compound  space group  system  theory  remark  result
the reaction HCOOH* → CHOH* + O* on Ru(0001) precovered with 1.9 chd per nm²  -  1.59 nm² cell, chd: 1,3-cyclohexadiene  harmonic transition-state theory on optB88-vdW//rev-vdW-DF2  the same calculation in rev-vdW-DF2 missed its lab check on clean surfaces' barriers  base-10 logarithm of the forward reaction rate constant in s⁻¹ at 200 °C 4.5; base-10 logarithm of the forward reaction rate constant in s⁻¹ at 300 °C 5.9; base-10 logarithm of the forward reaction rate constant in s⁻¹ at 400 °C 6.9
carborundum  P6_3mc  B4 structure, tensile axis ∥ [0001], uniaxial stress state  r2SCAN  -  true stress at 15% tensile strain 48.2 GPa; true stress at 16.2% tensile strain 47.5 GPa; true stress at 17.5% tensile strain 46.1 GPa